Relaxed structures from a DFT study of randomly placed Zr atoms on Al sites in RuAl (Pm-3m); 11.8 per 100 lattice sites, or 24% of the Al sites

They can include metastable forms, forms that only their symmetry keeps from distorting, and reference structures, such as a clean host or a free molecule. Many lattices were held, and may come from another functional. Learned potentials proposed many of the starting structures, and made any amorphous part.

A periodic cell (81 Al, 106 Ru and 25 Zr atoms), relaxed in PBEsol with the lattice free:
212
Lattice="-0.0002 -12.1876 6.0944 3.039 -6.0837 -12.1683 15.2117 3.0457 3.0443" pbc="T T T"
Al 4.597 -7.562 -10.656
Al 10.673 -4.544 -10.621
Ru 6.133 -9.174 -9.178
Ru 3.07 -9.108 -9.191
Ru 3.031 -6.092 -9.228
Ru 6.143 -6.054 -9.171
Ru 12.217 -6.057 -9.104
Ru 9.099 -6.047 -9.1
Zr 4.595 -7.61 -7.652
Al 10.665 -7.611 -7.656
Al 4.575 -4.572 -7.665
Al 4.61 -13.76 -7.61
Al 4.595 -10.684 -7.647
Al 7.599 -10.703 -7.65
Al 7.635 -7.607 -7.636
Al 13.663 -7.585 -7.596
Al 7.618 -4.581 -7.621
Al 10.696 -4.571 -7.64
Al 13.666 -4.563 -7.604
Al 16.704 -4.559 -7.634
Ru 9.222 -6.106 -6.155
Ru 9.179 -3.052 -6.178
Ru 3.118 -15.303 -6.058
Ru 6.094 -15.225 -6.083
Ru 12.204 -12.255 -6.137
Ru 3.099 -12.217 -6.096
Ru 6.129 -12.231 -6.114
Ru 9.03 -12.192 -6.09
Ru 6.143 -9.204 -6.147
Ru 9.143 -9.152 -6.107
Ru 15.149 -9.152 -6.133
Ru 3.069 -9.138 -6.079
Ru 12.153 -9.059 -6.102
Ru 3.018 -6.102 -6.096
Ru 6.128 -6.082 -6.128
Ru 12.151 -6.094 -6.093
Ru 15.144 -6.028 -6.092
Ru 6.116 -3.053 -6.138
Ru 12.201 -3.089 -6.115
Ru 15.162 -3.087 -6.134
Ru 2.996 -2.979 -6.084
Ru 3.077 -18.199 -6.022
Al 7.606 -16.722 -4.551
Al 4.616 -13.719 -4.561
Al 7.586 -13.737 -4.551
Zr 10.618 -13.72 -4.554
Zr 16.791 -10.751 -4.626
Al 7.627 -10.662 -4.559
Al 10.637 -10.67 -4.566
Zr 13.621 -10.662 -4.561
Zr 7.634 -7.682 -4.555
Al 10.654 -7.593 -4.569
Al 13.66 -7.577 -4.592
Zr 4.557 -4.559 -4.593
Al 10.704 -4.576 -4.557
Al 13.631 -4.581 -4.58
Al 16.687 -4.552 -4.594
Al 13.668 -1.548 -4.552
Zr 16.684 -1.51 -4.637
Al 4.62 -16.735 -4.531
Al 13.696 -13.726 -4.547
Zr 4.6 -10.681 -4.534
Al 4.583 -7.64 -4.523
Zr 16.714 -7.567 -4.514
Zr 7.73 -4.572 -4.541
Zr 1.404 -4.517 -4.515
Zr 10.73 -1.529 -4.546
Ru 3.09 -15.264 -3.077
Ru 6.132 -15.247 -3.055
Ru 15.093 -3.08 -3.053
Ru 9.089 -15.265 -2.994
Ru 12.21 -15.252 -3.007
Ru 15.161 -15.179 -2.99
Ru 15.176 -12.258 -3.007
Ru 6.184 -12.172 -3.018
Ru 9.046 -12.173 -3.024
Ru 12.209 -12.232 -2.982
Ru 2.984 -12.125 -2.97
Ru 9.149 -9.139 -3.016
Ru 15.145 -9.083 -2.987
Ru 12.152 -9.029 -3.038
Ru 3.019 -6.154 -2.977
Ru 6.098 -6.155 -2.972
Ru 9.214 -6.121 -2.963
Ru 12.162 -6.101 -3.039
Ru 15.085 -6.088 -3.031
Ru 12.208 -3.105 -2.977
Ru 2.982 -2.972 -3.021
Ru 6.109 -3.031 -2.983
Ru 3.048 -9.157 -2.935
Ru 6.09 -9.149 -2.928
Ru 9.171 -3.056 -2.922
Zr 4.572 -13.666 -1.525
Al 7.626 -13.708 -1.518
Al 10.666 -13.71 -1.518
Al 13.667 -13.742 -1.482
Al 16.694 -13.715 -1.525
Zr 16.719 -10.669 -1.457
Al 1.473 -10.643 -1.46
Al 4.554 -10.638 -1.461
Al 7.614 -10.603 -1.481
Zr 10.661 -10.637 -1.492
Al 13.676 -10.597 -1.503
Al 1.503 -7.676 -1.482
Al 7.64 -7.625 -1.462
Al 13.646 -7.582 -1.473
Al 16.692 -7.611 -1.466
Zr 16.689 -4.655 -1.498
Al 1.507 -4.582 -1.48
Al 7.625 -4.621 -1.47
Al 10.676 -4.635 -1.492
Al 13.641 -4.625 -1.467
Al 7.632 -1.486 -1.475
Al 10.681 -1.522 -1.517
Al 13.639 -1.517 -1.519
Al 1.513 -1.429 -1.506
Zr 4.539 -1.441 -1.484
Al 4.564 -7.642 -1.432
Al 10.667 -7.604 -1.446
Zr 4.547 -4.634 -1.409
Ru 12.105 0.037 -0.07
Ru 12.258 -12.16 0.012
Ru 15.082 -12.166 0.01
Ru 3.003 -12.137 0.031
Ru 6.086 -12.071 0.004
Ru 9.1 -12.148 0
Ru 3.031 -9.14 0.004
Ru 6.09 -9.125 0.032
Ru 9.125 -6.099 0.021
Ru 12.168 -6.101 0.03
Ru 9.169 -3.095 -0.034
Ru 12.111 -3.108 -0.044
Ru 15.164 -3.137 0.036
Ru 9.225 0.02 -0.004
Ru 3.008 0.073 0.041
Ru 15.195 0.106 -0.002
Ru 9.108 -9.094 0.065
Ru 12.206 -9.083 0.058
Ru 15.154 -9.085 0.061
Ru 2.977 -6.153 0.069
Ru 6.144 -6.149 0.082
Ru 15.141 -6.148 0.082
Ru 6.119 -3.084 0.053
Ru 2.986 -3.037 0.076
Ru 6.052 0.072 0.053
Al 4.534 -13.655 1.526
Al 1.486 -13.638 1.501
Zr 7.567 -13.624 1.539
Al 1.527 -10.631 1.469
Al 4.526 -10.606 1.51
Al 7.625 -10.593 1.537
Al 10.682 -10.642 1.532
Al 16.671 -10.629 1.547
Al 1.542 -7.687 1.538
Al 4.52 -7.64 1.509
Al 7.62 -7.623 1.544
Al 10.684 -7.596 1.514
Al 1.546 -4.599 1.532
Al 4.555 -4.63 1.538
Al 7.646 -4.59 1.543
Al 10.645 -4.624 1.495
Zr 13.659 -1.564 1.452
Al 4.557 -1.503 1.525
Zr 7.639 -1.519 1.541
Al 10.659 -1.54 1.5
Al 10.649 1.559 1.519
Zr 13.667 1.623 1.534
Al 13.661 -10.595 1.552
Al 13.66 -7.6 1.597
Al 13.644 -4.612 1.56
Ru 2.996 -12.124 2.993
Ru 6.021 -12.09 3.011
Ru 15.109 -12.103 3.043
Ru 3.037 -9.143 3.04
Ru 6.042 -9.096 2.996
Ru 9.173 -9.094 2.998
Ru 12.161 -9.129 3.043
Ru 0.103 -6.135 3.013
Ru 3.044 -6.121 3.048
Ru 6.042 -6.149 2.996
Ru 9.166 -6.141 3.001
Ru 6.001 -3.059 3.025
Ru 9.235 -3.058 3.041
Ru 12.096 -3.129 3.041
Ru 15.27 -3.131 3.046
Ru 12.072 0.018 3.044
Ru 15.305 0.038 3.049
Ru 9.191 -12.147 3.078
Ru 12.223 -12.127 3.105
Ru 15.197 -9.125 3.051
Ru 12.159 -6.093 3.055
Ru 15.192 -6.088 3.059
Al 4.511 -10.62 4.547
Al 10.673 -10.603 4.536
Al 4.546 -7.639 4.523
Al 7.582 -7.628 4.536
Al 10.651 -7.627 4.494
Al 13.689 -7.627 4.519
Zr 7.605 -4.596 4.526
Al 13.695 -4.608 4.541
Zr 13.685 -1.538 4.538
Al 1.55 -10.657 4.558
Zr 7.614 -10.62 4.574
Al 13.673 -10.57 4.588
Al 10.643 -4.629 4.551
Ru 12.122 -9.067 6.044
Ru 15.256 -9.062 6.043
Ru 12.157 -6.178 6.019
Ru 15.267 -6.173 6.024
Ru 5.992 -9.138 6.075
Ru 9.215 -9.129 6.081
Al 13.702 -7.631 7.607

A periodic cell (81 Al, 106 Ru and 25 Zr atoms), relaxed in PBEsol with the lattice free:
212
Lattice="-3.0499 6.0813 -12.1777 3.0496 -12.1676 -6.0914 -15.235 -3.0375 -0.002" pbc="T T T"
Ru -15.202 -9.074 -18.222
Al -7.626 -7.678 -16.754
Al -13.712 -7.606 -16.774
Al -1.539 -4.571 -16.752
Al -7.612 -4.545 -16.754
Zr -4.563 -4.541 -16.794
Al -10.65 -7.671 -16.74
Al -4.577 -7.642 -16.719
Ru -12.251 -9.175 -15.272
Ru -9.098 -9.189 -15.27
Ru -15.314 -6.16 -15.273
Ru -12.209 -6.132 -15.325
Ru -9.057 -6.105 -15.302
Ru -3.028 -6.116 -15.271
Ru 0.039 -6.039 -15.262
Ru -12.153 -3.083 -15.277
Ru -9.093 -3.044 -15.316
Ru -6.098 -3.022 -15.265
Ru -6.154 -6.146 -15.225
Ru -15.362 -3.049 -15.229
Ru -2.991 -2.991 -15.217
Zr -13.8 -4.611 -13.797
Al -13.722 -10.608 -13.705
Al -10.712 -10.632 -13.704
Zr -10.642 -7.715 -13.716
Al -13.709 -7.632 -13.721
Al -7.645 -7.635 -13.724
Al -4.583 -7.6 -13.73
Zr -1.486 -7.604 -13.715
Zr -10.574 -4.597 -13.707
Al -7.585 -4.576 -13.685
Al -1.554 -4.602 -13.705
Al -16.807 -1.548 -13.657
Al -13.74 -1.539 -13.679
Al -4.548 -1.53 -13.657
Al -1.552 -1.55 -13.664
Zr -10.684 -1.447 -13.682
Al -7.598 1.525 -13.671
Al -4.57 1.49 -13.671
Zr -4.563 -4.568 -13.632
Zr -7.539 -1.527 -13.646
Ru -6.142 -9.064 -12.239
Ru -3.085 -9.082 -12.213
Ru 0.102 -9.109 -12.189
Ru -15.328 -6.185 -12.186
Ru -12.182 -6.177 -12.157
Ru -6.137 -6.148 -12.151
Ru -15.328 -3.023 -12.193
Ru -12.171 -3.05 -12.161
Ru -3.06 -0.017 -12.164
Ru -15.288 0.059 -12.222
Ru -12.203 0.135 -12.174
Ru -12.194 3.03 -12.173
Ru -15.254 3.051 -12.159
Ru -12.237 -9.182 -12.136
Ru -9.089 -9.195 -12.137
Ru -9.058 -6.106 -12.121
Ru -3.044 -6.113 -12.09
Ru 0.037 -6.043 -12.148
Ru -9.094 -3.054 -12.068
Ru -3.009 -3.017 -12.108
Ru -9.115 0.066 -12.115
Ru -6.038 0.051 -12.117
Ru -9.172 2.998 -12.131
Ru -6.092 2.988 -12.113
Ru -3.007 2.991 -12.134
Ru -6.086 -3.05 -12.048
Zr -4.635 -10.609 -10.713
Al -10.613 -7.655 -10.668
Zr -13.744 -4.649 -10.682
Al -10.64 -1.457 -10.665
Zr -13.734 -1.416 -10.661
Al -16.789 1.521 -10.674
Al -1.533 1.532 -10.664
Al -13.767 1.57 -10.668
Al -4.53 4.531 -10.652
Al -13.721 -10.644 -10.632
Al -10.7 -10.626 -10.632
Al -7.612 -10.626 -10.642
Al -13.727 -7.645 -10.647
Al -7.615 -7.603 -10.636
Al -4.6 -7.589 -10.648
Al -1.47 -7.583 -10.647
Al -10.638 -4.624 -10.645
Al -7.566 -4.611 -10.613
Al -4.59 -4.613 -10.625
Al -1.557 -4.624 -10.636
Al -7.581 -1.476 -10.609
Al -4.571 -1.5 -10.642
Al -1.551 -1.517 -10.647
Al -10.647 1.538 -10.647
Al -7.608 1.54 -10.64
Al -4.555 1.536 -10.646
Ru -12.231 -12.198 -9.171
Ru -12.221 -9.08 -9.181
Ru -9.094 -9.101 -9.172
Ru -12.136 -3.059 -9.187
Ru -9.088 -3.085 -9.197
Ru -3.104 -3.097 -9.199
Ru -9.093 0.067 -9.178
Ru -3.092 0.056 -9.187
Ru -6.117 3.013 -9.166
Ru -3.001 3.005 -9.164
Ru -6.096 -12.169 -9.059
Ru -9.154 -12.143 -9.119
Ru -6.154 -9.066 -9.127
Ru 0.039 -9.084 -9.092
Ru -3.021 -9.025 -9.126
Ru -12.097 -6.179 -9.134
Ru -9.136 -6.09 -9.143
Ru -6.085 -6.099 -9.14
Ru -3.056 -6.104 -9.14
Ru -0.006 -6.095 -9.136
Ru -0.058 -3.153 -9.149
Ru -15.292 -2.985 -9.137
Ru -6.079 -3.04 -9.144
Ru -6.083 0.031 -9.146
Ru -15.296 0.065 -9.09
Ru -12.206 0.125 -9.13
Ru -9.14 3.041 -9.129
Al -13.689 -10.639 -7.657
Al -13.732 -7.64 -7.664
Al -4.597 -7.589 -7.652
Al -7.565 -4.576 -7.668
Al -4.581 -4.585 -7.654
Zr -10.653 -1.49 -7.704
Al -7.593 -1.512 -7.699
Al -4.578 -1.502 -7.704
Al -7.601 1.548 -7.654
Al -10.68 -13.641 -7.555
Al -7.612 -10.653 -7.598
Zr -10.679 -10.639 -7.61
Al -1.514 -10.615 -7.62
Al 1.519 -10.624 -7.585
Al -10.616 -7.659 -7.637
Al -7.608 -7.585 -7.649
Al -1.499 -7.568 -7.619
Zr -13.666 -4.566 -7.612
Al -10.61 -4.58 -7.645
Al -1.576 -4.621 -7.632
Al -13.745 -1.455 -7.621
Zr -1.615 -1.539 -7.642
Al -4.574 1.534 -7.636
Al -1.542 1.546 -7.618
Al -10.641 1.556 -7.624
Zr -4.579 -10.607 -7.53
Ru -9.101 -6.115 -6.174
Ru -6.046 -6.124 -6.153
Ru -9.072 -3.018 -6.162
Ru -6.034 -2.984 -6.169
Ru -6.094 -0.053 -6.175
Ru -9.12 0.028 -6.174
Ru -12.244 -12.201 -6.061
Ru 0.052 -12.162 -6.068
Ru -12.29 -9.128 -6.111
Ru -9.03 -9.13 -6.092
Ru 0.046 -9.076 -6.144
Ru -3.039 -9.009 -6.096
Ru -12.187 -6.161 -6.134
Ru -3.085 -6.127 -6.146
Ru 0.041 -6.125 -6.145
Ru 0.001 -3.097 -6.121
Ru -12.218 -2.976 -6.082
Ru -3.154 -3.047 -6.107
Ru -15.275 -2.946 -6.069
Ru -15.246 0.025 -6.087
Ru -3.059 0.009 -6.109
Ru -12.251 0.096 -6.103
Ru -9.098 -12.208 -6.046
Ru -6.135 -12.212 -6.027
Ru -3.098 -12.216 -6.02
Ru -6.142 -9.057 -6.043
Al -10.713 -10.684 -4.618
Al -7.598 -10.679 -4.587
Zr -10.671 -7.691 -4.578
Al -13.738 -7.627 -4.567
Al -7.592 -7.559 -4.568
Al -4.558 -7.569 -4.585
Al -1.481 -7.582 -4.573
Al 1.517 -7.616 -4.586
Zr -10.674 -4.555 -4.56
Zr -7.532 -4.551 -4.614
Al -4.561 -4.587 -4.609
Zr -1.528 -4.6 -4.591
Al -7.599 -1.521 -4.592
Al -4.572 -1.506 -4.581
Al -1.556 -1.525 -4.576
Al -13.718 -1.449 -4.568
Zr -4.53 1.552 -4.581
Al -1.528 1.555 -4.572
Zr -13.797 -4.539 -4.471
Zr -10.657 -1.431 -4.517
Ru -6.016 -6.056 -3.054
Ru -3.087 -3.066 -3.068
Ru -6.083 -3.036 -3.052
Ru -6.132 -0.024 -3.072
Ru -2.995 0.02 -3.057
Ru -3.027 -6.087 -3.041
Ru 0.026 -6.14 -2.992
Ru -9.161 -6.049 -3.004
Ru 0.029 -3.114 -2.987
Ru -9.09 -3.003 -2.951
Ru -15.241 -2.91 -3.019
Ru -12.227 -6.123 -2.937
Ru -12.235 -2.982 -2.926
Al -13.732 -4.521 -1.458
Al -10.689 -4.511 -1.494
Al -7.574 -4.522 -1.506
Al -10.675 -1.522 -1.457
Al -7.63 -1.528 -1.461
Zr -4.609 -1.52 -1.497
Zr -1.457 -1.535 -1.5

A periodic cell (81 Al, 106 Ru and 25 Zr atoms), relaxed in PBEsol with the lattice free:
212
Lattice="0.0007 -6.0777 12.1771 -9.1353 9.1176 6.0886 -12.1879 -9.1226 -3.048" pbc="T T T"
Zr -13.633 -7.681 -1.518
Al -10.622 -7.63 -1.504
Ru -12.17 -6.123 0.041
Ru -9.049 -6.14 -0.003
Ru -6.092 -3.029 -0.007
Ru -9.059 -2.95 -0.009
Ru -12.12 -9.18 0.06
Ru -15.248 -6.057 0.113
Al -13.708 -7.671 1.516
Al -10.62 -7.637 1.52
Al -16.77 -4.485 1.534
Al -13.695 -4.488 1.51
Zr -10.632 -4.526 1.512
Al -7.587 -4.519 1.522
Al -4.599 -4.522 1.504
Al -13.732 -1.468 1.507
Al -10.64 -1.505 1.524
Al -7.6 -1.512 1.529
Al -4.587 -1.517 1.532
Al -1.558 -1.531 1.565
Zr -4.556 1.478 1.577
Ru -15.21 -6.055 2.942
Ru -12.169 -9.202 2.977
Ru -9.071 -9.173 3
Ru -12.228 -6.087 2.992
Ru -9.063 -6.122 2.995
Ru -6.034 -6.122 2.989
Ru -15.177 -2.987 3.004
Ru -12.257 -2.954 3.042
Ru -6.047 -3.001 3
Ru -9.106 -2.95 3.038
Ru -15.278 -0.034 3.008
Ru -12.156 -0.045 3.011
Ru -9.198 3.022 3.023
Ru -3.11 -3.013 3.094
Ru -18.276 -2.929 3.05
Ru -9.193 -0.054 3.108
Ru -6.116 -0.082 3.115
Ru -3.049 -0.085 3.118
Ru -18.218 -0.041 3.092
Ru -6.047 3.057 3.067
Al -13.726 -10.628 4.542
Al -7.619 1.506 4.536
Zr -10.736 4.582 4.531
Al -10.633 -10.651 4.568
Zr -10.581 -7.677 4.567
Zr -13.699 -7.631 4.583
Al -7.582 -7.606 4.557
Al -13.737 -4.561 4.557
Zr -7.515 -4.571 4.566
Zr -16.739 -4.493 4.56
Zr -10.719 -4.495 4.643
Al -4.574 -4.536 4.587
Al -4.592 -1.561 4.603
Al -1.543 -1.561 4.565
Al -19.763 -1.484 4.593
Al -16.703 -1.5 4.589
Al -13.744 -1.484 4.562
Al -10.693 -1.518 4.594
Al -7.614 -1.547 4.581
Al -16.738 1.465 4.597
Zr -13.745 1.513 4.551
Al -10.684 1.495 4.569
Al -4.586 1.464 4.589
Al -13.748 4.559 4.567
Zr -7.583 4.594 4.556
Ru -6.153 -0.063 6.046
Ru -3.044 -0.084 6.031
Ru -9.12 0.028 6.038
Ru -12.247 -12.088 6.096
Ru -15.24 -9.197 6.147
Ru -9.071 -9.171 6.126
Ru -6.036 -6.121 6.132
Ru -3.043 -3.055 6.096
Ru -15.179 -2.999 6.136
Ru -12.314 -3.022 6.115
Ru -9.076 -3.028 6.125
Ru -6.043 -3.003 6.148
Ru -0.05 -2.977 6.094
Ru -18.258 -2.935 6.09
Ru -18.262 0.005 6.1
Ru -15.262 -0.038 6.127
Ru -12.205 -0.011 6.085
Ru -12.23 3.016 6.139
Ru -9.131 2.962 6.108
Ru -6.107 3.009 6.06
Ru -15.28 3.077 6.133
Ru -12.268 6.145 6.093
Ru -9.117 6.178 6.119
Ru -9.123 9.006 6.081
Ru -12.168 -9.206 6.158
Ru -12.216 -6.07 6.198
Ru -9.101 -6.099 6.174
Ru -15.216 -6.045 6.181
Al -13.729 -10.624 7.624
Al -10.602 -10.644 7.6
Al -16.769 -7.623 7.578
Al -13.737 -7.619 7.62
Al -10.622 -7.618 7.595
Al -7.593 -7.608 7.591
Al -4.589 -7.609 7.606
Al -10.664 -4.569 7.639
Al -7.591 -4.576 7.615
Al -4.555 -4.554 7.6
Al -16.766 -4.524 7.607
Al -1.527 -4.548 7.609
Al -19.747 -1.522 7.637
Al -16.723 -1.503 7.597
Al -13.743 -1.495 7.645
Zr -10.661 -1.513 7.612
Al -7.615 -1.506 7.602
Al -4.542 -1.527 7.609
Al -16.711 1.472 7.615
Al -13.744 1.481 7.591
Al -10.712 1.504 7.599
Al -7.593 1.489 7.578
Zr -4.611 1.451 7.596
Al -7.604 4.597 7.595
Al -13.727 -4.544 7.664
Zr -10.679 4.576 7.68
Ru -6.104 -3.038 9.042
Ru -9.007 -12.169 9.133
Ru -12.207 -12.123 9.085
Ru -15.296 -9.079 9.076
Ru -9.075 -9.062 9.073
Ru -12.177 -9.05 9.054
Ru -18.203 -6.133 9.118
Ru -15.284 -6.111 9.075
Ru -12.151 -6.131 9.081
Ru -9.132 -6.082 9.118
Ru -6.139 -6.122 9.066
Ru -3.01 -6.121 9.068
Ru -9.144 -3.133 9.136
Ru -18.193 -2.977 9.133
Ru -15.272 -3.008 9.1
Ru -12.185 -3.038 9.137
Ru -2.998 -3.002 9.078
Ru -15.221 0.006 9.146
Ru -12.29 -0.005 9.141
Ru -6.115 -0.029 9.148
Ru -9.096 0.051 9.087
Ru -12.311 3.045 9.141
Ru -9.088 2.981 9.083
Ru -6.107 3 9.149
Ru -9.13 6.178 9.138
Ru -6.127 -9.088 9.167
Zr -10.571 -10.615 10.58
Al -16.715 -7.6 10.64
Al -13.746 -7.567 10.623
Al -10.648 -7.598 10.601
Al -7.621 -7.583 10.613
Al -4.607 -7.603 10.607
Al -16.747 -4.579 10.628
Al -10.679 -4.626 10.624
Al -7.615 -4.599 10.648
Zr -4.572 -4.585 10.557
Al -1.529 -4.585 10.618
Al -16.712 -1.484 10.637
Al -10.673 -1.489 10.62
Al -4.594 -1.524 10.637
Zr -10.698 1.536 10.642
Zr -7.613 4.587 10.614
Zr -13.767 -10.557 10.667
Al -7.584 -10.59 10.684
Zr -19.788 -4.551 10.672
Zr -13.715 -4.578 10.653
Al -13.748 -1.542 10.661
Zr -7.641 -1.542 10.677
Al -13.737 1.517 10.685
Al -7.602 1.502 10.714
Al -10.672 4.573 10.676
Ru -6.123 -6.176 12.139
Ru -3.026 -6.175 12.138
Ru -9.186 -6.134 12.118
Ru -3.048 -3.003 12.116
Ru -15.261 0.036 12.138
Ru -15.278 -9.059 12.226
Ru -12.194 -8.999 12.181
Ru -18.202 -6.137 12.173
Ru -15.277 -6.113 12.2
Ru -12.147 -6.133 12.192
Ru -18.182 -2.978 12.185
Ru -15.331 -3.049 12.175
Ru -12.094 -3.038 12.167
Ru -9.261 -3.05 12.16
Ru -6.061 -3.014 12.2
Ru -12.2 -0.006 12.166
Ru -6.054 0.022 12.22
Ru -9.163 3.02 12.216
Ru -12.231 3.08 12.209
Ru -9.151 -0.003 12.256
Al -16.761 -7.61 13.713
Al -16.744 -4.61 13.684
Al -13.735 -4.598 13.671
Al -10.681 -4.64 13.684
Zr -7.7 -4.593 13.69
Al -16.726 -1.474 13.715
Zr -13.734 -1.532 13.692
Al -10.671 -1.477 13.702
Al -7.608 -1.517 13.715
Al -4.554 -1.492 13.713
Al -10.695 1.521 13.673
Al -7.578 1.542 13.684
Zr -19.768 -4.571 13.758
Ru -12.154 -3.108 15.146
Ru -15.329 -3.043 15.22
Ru -12.213 0.093 15.206
Ru -9.133 0.073 15.15
Ru -6.044 0.052 15.162
Ru -9.197 2.975 15.226
Al -10.665 1.504 16.73
Al -7.58 1.534 16.694
